First-principles data

| crystal | system | theory | remark | result |
|---|---|---|---|---|
| amorphous mixed oxide of indium, gallium and zinc in the atomic proportions 2:3:1 | O atom (bonded to 3 In; 2.75 Å from the defect) at interstitial H (charge -1; as H on metal; nearest metals Zn at 1.7 Å, Zn at 2.0 Å, In at 2.4 Å, In at 2.8 Å and Ga at 3.6 Å) | r2SCAN meta-GGA | such values missed their lab check; a learned potential made the glass; usually not the lowest form at this charge; includes a lasting rearrangement of the glass | electric quadrupole coupling constant C_Q of the O-17 nucleus 5.15 MHz; asymmetry parameter of the nuclear quadrupole interaction 0.36 |
| In-Ga-O in the amorphous phase (In:Ga at. ratio 2:1) | O atom (of a hydroxyl; neighbours In at 2.09 Å (which has 6 O), In at 2.32 Å (6 O), In at 2.39 Å (7 O); H at 0.986 Å; 0.99 Å from the defect) at interstitial H (charge -1; as a hydroxyl; nearest metals In at 2.1 Å, In at 2.4 Å, In at 2.4 Å, In at 2.7 Å and In at 2.8 Å) | HSE06 on r²SCAN geometries | such values missed their lab check; a learned potential made the glass; the structure isn't a minimum in HSE06; it may ionize in a larger cell; metals trap two of the electrons, and in HSE06 such forms are almost never as stable as charge +1 | electric quadrupole coupling constant C_Q of the O-17 nucleus -5.98 MHz; asymmetry parameter of the nuclear quadrupole interaction 0.58 |
| Ga-Zn-O in the amorphous phase (Ga:Zn at. ratio 2:1) | O atom (bonded to 2 Ga and 1 Zn; 3.07 Å from the defect) at interstitial H (charge +1; as a hydroxyl; nearest metals Ga at 2.4 Å, Ga at 2.6 Å, Zn at 2.6 Å, Ga at 2.6 Å and Zn at 3.2 Å) | HSE06 on r²SCAN geometries | such values missed their lab check; a learned potential made the glass | electric quadrupole coupling constant C_Q of the O-17 nucleus 5.75 MHz |
| Ga-Zn-O in the amorphous phase (Ga:Zn at. ratio 1:2) | O atom (bonded to 2 Ga and 2 Zn; 2.91 Å from the defect) at an O vacancy holding two H (charge +2; as one H on metal and a hydroxyl; the missing O was bonded to 2 Ga and 1 Zn; nearest metals Ga at 1.9 Å, Ga at 1.9 Å, Ga at 2.9 Å, Zn at 3.0 Å and Zn at 3.3 Å) | HSE06 on r²SCAN geometries | such values missed their lab check; a learned potential made the glass | electric quadrupole coupling constant C_Q of the O-17 nucleus 2.67 MHz |
| amorphous mixed oxide of indium, gallium and zinc in the atomic proportions 1:3:6 | O atom (bonded to 2 In and 2 Zn; 2.44 Å from the defect) at interstitial H (charge -1; as a hydroxyl; nearest metals Zn at 2.6 Å, Zn at 2.6 Å, Zn at 2.6 Å, Ga at 2.7 Å and Zn at 2.7 Å) | HSE06 on r²SCAN geometries | such values missed their lab check; a learned potential made the glass; metals trap two of the electrons, and in HSE06 such forms are almost never as stable as charge +1; includes a lasting rearrangement of the glass | electric quadrupole coupling constant C_Q of the O-17 nucleus 3.99 MHz |
| amorphous mixed oxide of indium, gallium and zinc in the atomic proportions 5:1:6 | O atom (bonded to 2 In and 2 Zn; 3.49 Å from the defect) at an O vacancy (charge +2; the missing O was bonded to 1 In, 1 Ga and 2 Zn; nearest metals Zn at 1.9 Å, Zn at 2.2 Å, Ga at 2.4 Å, In at 2.6 Å and Zn at 3.1 Å) | r2SCAN meta-GGA | such values missed their lab check; a learned potential made the glass | electric quadrupole coupling constant C_Q of the O-17 nucleus 2.14 MHz; asymmetry parameter of the nuclear quadrupole interaction 0.63 |
| amorphous mixed oxide of indium, gallium and zinc in the atomic proportions 3:2:1 | O atom (bonded to 2 In and 2 Ga; 3.52 Å from the defect) at interstitial H (charge -1; as a hydroxyl; nearest metals Ga at 2.6 Å, In at 2.7 Å, In at 2.8 Å, In at 3.0 Å and In at 3.4 Å) | r2SCAN meta-GGA | such values missed their lab check; a learned potential made the glass; it may ionize in a larger cell; metals trap two of the electrons, and in HSE06 such forms are almost never as stable as charge +1 | electric quadrupole coupling constant C_Q of the O-17 nucleus -2.29 MHz; asymmetry parameter of the nuclear quadrupole interaction 0.54 |
| amorphous mixed oxide of indium, gallium and zinc in the atomic proportions 2:1:3 | O atom (bonded to 3 In and 1 Zn; 2.62 Å from the defect) at interstitial H (charge -1; as a hydroxyl; nearest metals Zn at 2.5 Å, In at 2.5 Å, Zn at 2.5 Å, Zn at 2.6 Å and In at 2.7 Å) | r2SCAN meta-GGA | such values missed their lab check; a learned potential made the glass; it may ionize in a larger cell; metals trap two of the electrons, and in HSE06 such forms are almost never as stable as charge +1 | electric quadrupole coupling constant C_Q of the O-17 nucleus 1.82 MHz; asymmetry parameter of the nuclear quadrupole interaction 0.67 |